Simulation summary

Formula	Symmetry	Theory	net magnetization [μB/atom]
Cu2GaAlTe4	I-42m	r²SCAN+rVV10	0.00